{"compound": "BaHgO2", "space_group": "R-3m", "method": "DFT-PBEsol", "density [g/cm³]": 6.602}
{"compound": "GaAlP2", "space_group": "P-4m2", "method": "DFT-PBEsol", "density [g/cm³]": 3.245, "mean distance to the nearest neighbour [Å]": 2.362, "lattice constant a [Å]": 3.860, "lattice constant c [Å]": 5.451, "mean distance from the P site to its 4 nearest neighbours [Å]": 2.362}
{"compound": "PbGeI4", "space_group": "C2/m", "method": "DFT-PBE", "density [g/cm³]": 5.551, "mean distance to the nearest neighbour [Å]": 3.154, "lattice constant a [Å]": 9.286, "lattice constant b [Å]": 5.979, "lattice constant c [Å]": 9.314, "β of the conventional cell [°]": 114.4}
{"compound": "Co2Ti2NiCuAl6", "space_group": "Pmm2", "method": "DFT-PBEsol", "density [g/cm³]": 5.187, "mean distance to the nearest neighbour [Å]": 2.573, "lattice constant a [Å]": 3.608, "lattice constant b [Å]": 3.837, "lattice constant c [Å]": 11.51, "mean distance from the Ti site to its 14 nearest neighbours [Å]": 2.817}
{"compound": "Pb2SnGeF8", "space_group": "P4mm", "method": "r²SCAN+rVV10", "density [g/cm³]": 6.969, "mean distance to the nearest neighbour [Å]": 2.224, "lattice constant a [Å]": 4.200, "lattice constant c [Å]": 10.23, "mean distance from the Pb site to its 13 nearest neighbours [Å]": 2.809}
{"compound": "InBNAs", "space_group": "P3m1", "method": "rev-vdW-DF2", "density [g/cm³]": 5.974, "mean distance to the nearest neighbour [Å]": 2.114, "lattice constant a [Å]": 2.973, "lattice constant c [Å]": 15.58, "mean distance from the As site to its 3 nearest neighbours [Å]": 2.034}
{"compound": "PbMg2I6", "space_group": "R3m", "method": "PBE+D3(BJ)", "density [g/cm³]": 5.212, "mean distance to the nearest neighbour [Å]": 3.027, "lattice constant a [Å]": 4.228, "lattice constant c [Å]": 62.79, "mean distance from the Mg site to its 6 nearest neighbours [Å]": 2.940}
{"compound": "B2 cobalt monoaluminide", "system": "biaxially strained by +0.5% in the (001) plane", "method": "DFT-PBE", "density [g/cm³]": 6.119, "mean distance to the nearest neighbour [Å]": 2.474, "shortest distance from Co to its first shell of neighbours [Å]": 2.474, "longest distance from Co to its first shell of neighbours [Å]": 2.474, "strain normal to the (001) plane [%]": -0.399, "measured": "unstrained CoAl (Pm-3m): density 6.1 g/cm³"}